formula & space group & theory & result \\
\hline
stannous carbonate (SnCO3) & #62 & r²SCAN+rVV10 & me*[010] 0.90 m_e; electron effective mass along a 2.3 m_e; me* along c 2.6 m_e \\
C25H20N2O8 & #1 & r²SCAN+rVV10 & me*[010] 3.4 m_e; effective mass mn* for electrons 2° away from the a axis 18 m_e \\
double perovskite Pr2CoTiO6 & - & r²SCAN+U & me*[010] 2.1 m_e; electron mass 3° off the ab-plane normal 7.4 m_e; effective mass mn* for electrons 3° away from the a axis 19 m_e \\
barium hafnium selenide BaHfSe3 & #2 & r²SCAN+rVV10 & conduction-band effective mass 11° off the bc-plane normal 0.16 m_e; electron effective mass me* (12° off the b-axis) 0.30 m_e; effective mass of electrons at an angle of 21° to the crystallographic c axis 0.76 m_e \\
MgGeS3 & #14 & r²SCAN+rVV10 & effective mass of electrons at an angle of 2° to the crystallographic c axis 0.25 m_e; electron effective mass perpendicular to that direction 0.78 m_e \\
C4H4N8 & P21/c & r²SCAN+rVV10 & electron effective mass along a direction 2° from [10−1] 0.85 m_e; electron effective mass along a direction 16° from [101] 3.7 m_e; me*[010] 8.3 m_e \\
Na5TaS4Br2 & #38 & r²SCAN+rVV10 & me*[010] 1.1 m_e; me* along c 1.2 m_e; electron effective mass along a 14 m_e \\
SrMo(BO3)2 & #148 & r²SCAN+U & electron effective mass in the ab plane 2.2 m_e; me* along c 6.8 m_e \\
CaBiF5 & C2/c & r2SCAN & me* along c 0.66 m_e; me*[010] 4.3 m_e \\
K2InP2S7 & #12 & r²SCAN+rVV10 & me*[010] 0.65 m_e; effective mass of electrons at an angle of 2° to the crystallographic c axis 1.1 m_e; conduction-band effective mass 2° off the bc-plane normal 16 m_e \\
Li2Sn(OH)6·2H2O & #14 & r²SCAN+rVV10 & me*[010] 0.51 m_e; electron effective mass along a direction 5° from [10−1] 0.52 m_e; electron effective mass along a direction 6° from [101] 0.53 m_e \\
FeWO4Cl & #129 & r²SCAN+U+rVV10 & electron effective mass in the ab plane 7.1 m_e; me* along c 32 m_e \\